Computed values

HSE06 on r2SCAN geometries gives an O atom (bonded to 3 In and 1 Zn at 1.98 to 2.23 Å) in InGaZnO4 (amorphous, low density, 5.24 g/cm³) (quenched sample no. 1, free of defects) (remark: such values missed their lab check; a learned potential made the glass) a NQCC C_Q for ¹⁷O of -2.53 MHz.